First-principles data

formula; space group; system; theory; remark; result; measured
(012) LiCaNi2Ge2 surface; Pmn2_1; no spin; r2SCAN; -; surface energy 1.0 J/m²; -
La4BiTe7; P-4m2; (112) surface; r2SCAN+rVV10; -; work function 4.0 eV; -
(100) beta-lead(II) tellurite surface; -; -; r2SCAN; -; ionization energy 5.9 eV; -
LiBaCu4V3O13; P2_1/m; -; r2SCAN+U; with a line 88% as strong at 642 cm⁻¹; frequency of the strongest infrared line 812 cm⁻¹; -
As4S10 (arsenic(V) sulfide); R3c; (10-11) surface; r2SCAN; -; surface energy 0.0 J/m²; -
Cd(H2PO2)2 (cadmium phosphinate); C2/c; (100) surface; r2SCAN+rVV10; -; surface energy 0.1 J/m²; -
Ca3RhC4; C2/m; wavelength: 1240, thickness: 10; r2SCAN; -; "least plasma energy over polarisations 2.27 eV; ratio of the second-greatest to the greatest of the three principal plasma energies 0.98; reflectance at 1240 nm 38 %; plasmonic quality −ε1/ε2 at 1240 nm 0.31; lightness L* 60; redness a* -3"; -
Ca2SnO4 (dicalcium stannate); Pbam; -; G0W0 with the Bethe-Salpeter equation (from r2SCAN); -; "calculated optical gap by G0W0 and the Bethe-Salpeter equation 4.83 eV; energy of the lowest direct exciton by G0W0 and the Bethe-Salpeter equation 4.86 eV; calculated binding energy of the exciton that the optical gap counts 0.35 eV"; band gap = 5.05 eV